r2SCAN on HSE06 geometries predicts that a defect pair of a germanium vacancy and the hydrogen interstitial in quartz-type germanium oxide (0 charge state, S = 1/2, symmetry close to C1) has a total net spin on germanium atoms of -0.01 electrons, a total net spin on hydrogen atoms of 0.00 electrons and a total net spin on oxygen atoms of 1.01 electrons.